| Compound | Symmetry | System | Theory | Remark | Result | lab value |
|---|---|---|---|---|---|---|
| TiPtTe4 | P2/m, no. 10 | under an applied pressure of 4 GPa | LDA | - | electronic density of states near the Fermi level (within about 0.2 eV) 0.642 states/eV per atom | - |
| MgSnO2 | Amm2, no. 38 | - | vdW-DF-C09 | doubtful: it includes the strain energy of another functional's geometry | formation energy -1.89 eV/atom | - |
| WMoO6 | P4mm, no. 99 | under biaxial strain of -0.5% in the (001) plane | PET-MAD-S 1.6 (machine-learned potential) | - | lowest optical-branch frequency at the BZ center (negative for an imaginary mode) -152.0 cm-1 | - |
| CuSO4 | Pmn21, no. 31 | - | GGA-PBEsol | - | formation energy -1.07 eV/atom | CuSO4 (chalcocyanite, Pnma): formation enthalpy -184.36 kcal/mol |
| Ru2Pt | P63/mmc, no. 194 | - | SevenNet-l3i5 (machine-learned potential) | - | volume per atom 14.5 A^3/atom | - |
| SrBaTi2O6 | Fm-3m, no. 225 | - | GGA-PBE | - | formation energy -3.08 eV/atom | - |
| TiSiC2 | P3m1 | -1.6% uniaxial strain along [11-20] | GGA-PBEsol | - | average transverse strain 0.394 % | - |
| SrAg4BaO4 | C2 | on the lattice of SrAg4PbO4 | GGA-PBE | - | mean NN distance 2.135 Å; average of the 4 shortest interatomic distances from the Ba site 2.564 Å | - |